Q: What does r2SCAN+SOC give for hole transport in SnB2S4 (Cccm)?
A: The Seebeck coefficient at 600 K and a carrier concentration of 1e+18 cm⁻³ is 642 μV/K, the Seebeck coefficient at 600 K and a carrier concentration of 1e+19 cm⁻³ is 444 μV/K, the Seebeck coefficient at 600 K and a carrier concentration of 1e+20 cm⁻³ is 248 μV/K and the Seebeck coefficient at 600 K and a carrier concentration of 1e+21 cm⁻³ is 78 μV/K.

Q: What does r2SCAN give for Fe2P-type palladium silicide?
A: The rms atomic displacement of palladium per Cartesian direction at 298 K is 0.098 angstrom and the rms atomic displacement of silicon per Cartesian direction at 298 K is 0.089 angstrom.